Calculated properties

Within r²SCAN, KTbP$_{4}$O$_{12}$ [P2$_{1}$, no. 4] is found to have an ω$_{LO}$,max of 1337 cm⁻¹.
Ga$_{7}$AlO$_{12}$ [P$\bar{1}$, no. 2] was studied in r²SCAN, where its ω$_{LO}$,max equals 805 cm⁻¹.
C$_{10}$H$_{10}$BaO$_{8}$S$_{2}$ [C2/c, no. 15] was studied in r2SCAN and r2SCAN+rVV10, where its ω$_{LO}$,max equals 3638 cm⁻¹.
Within r2SCAN and r2SCAN+rVV10, orthorhombic stannous selenide [Pnma, no. 62] is found to have an ω$_{LO}$,max of 190 cm⁻¹.
cotunnite-type strontium dihydride [Pnma, no. 62] was studied in r²SCAN, where its ω$_{LO}$,max equals 1118 cm⁻¹.
Within r²SCAN, CaZn$_{2}$F$_{6}$ [P$\bar{3}$1m, no. 162] is found to have an ω$_{LO}$,max of 491 cm⁻¹.
lithium aluminium chloride [P2$_{1}$/c, no. 14] was studied in r²SCAN, where its ω$_{LO}$,max equals 554 cm⁻¹.
Within r2SCAN and r2SCAN+rVV10, C$_{6}$H$_{8}$BKN$_{4}$ [Cmc2$_{1}$, no. 36] is found to have an ω$_{LO}$,max of 3243 cm⁻¹.
Within r²SCAN, beta-Zr$_{2}$N$_{2}$S is found to have an ω$_{LO}$,max of 694 cm⁻¹.
Within r²SCAN, chalcopyrite AgAlS2 [I-42d] is found to have an ω$_{LO}$,max of 492 cm⁻¹.
Ba$_{3}$(BO$_{3}$)As [P6$_{3}$/mmc, no. 194] was studied in r²SCAN, where its ω$_{LO}$,max equals 1240 cm⁻¹.
Cu2MoO5 [C2/m] was studied in r2SCAN and HSE06, where its ω$_{LO}$,max equals 1002 cm⁻¹.
Within r2SCAN and r2SCAN+rVV10, Sr$_{12}$Bi$_{4}$PN$_{3}$ [Im$\bar{3}$m, no. 229] (remark: has imaginary modes) is found to have an ω$_{LO}$,max of 430 cm⁻¹.
Within r²SCAN, zinc(II) sulfate [Cmcm, no. 63] is found to have an ω$_{LO}$,max of 1262 cm⁻¹.
Within r²SCAN, Zn4BeS5 [I-4m2] is found to have an ω$_{LO}$,max of 581 cm⁻¹.
Within r²SCAN, cesium indium diphosphate [P2$_{1}$/c, no. 14] is found to have an ω$_{LO}$,max of 1253 cm⁻¹.